compound & space group & functional & remark & E_f [eV per atom] \\
\hline
Ag2In5Sn & Cm & HSE06 & doubtful: it includes the strain energy of another functional's geometry & 0.05 \\
LaPt4Zn2Al & R-3m, No. 166 & vdW-DF3-opt2 & doubtful: it includes the strain energy of another functional's geometry & -0.82 \\
K2Li2SnTe4 & Fmm2 & HSE06 & doubtful: it includes the strain energy of another functional's geometry & -0.90 \\
Au2In3 & P6_3/mmc, No. 194 & PBEsol & - & -0.24 \\
Sn2GeSi3N8 & Cc & PBEsol & doubtful: two programs disagree under PBEsol & -0.53 \\
LiLuTe2 & P-3m1, No. 164 & r2SCAN & - & -1.47 \\
ordered Ba0.5Sr0.5HBr2 & Pm, No. 6 & vdW-DF2 & - & -1.91 \\
MgSc2Hf & P4/mmm, No. 123 & SevenNet-0 (machine-learned potential) & - & 0.00 \\
Au8Ag3Ga2 & Cmmm, No. 65 & PET-OMat-S (machine-learned potential) & - & -0.08 \\
Cs4BeAs2 & R-3m, No. 166 & PBEsol & - & -0.40 \\
ordered Ba2InTe0.5Se3.5 & P1, No. 1 & PET-OMAD-S (machine-learned potential) & - & -1.32 \\
MgAg2Cu & I4/mmm, No. 139 & PET-MAD-S 1.6 (machine-learned potential) & - & -0.06 \\